Compound & Space group & System & Functional & Remark & Highest zone-center phonon [cm⁻¹] \\
\hline
WIr3 & Pm-3m & - & r2SCAN meta-GGA & without LO-TO splitting & 166 \\
ScI$_3$ & R$\bar{3}$ & +1.5% (0001) biaxial strain & PET-OMat-S+D3(BJ) (machine-learned potential) & without LO-TO splitting & 246 \\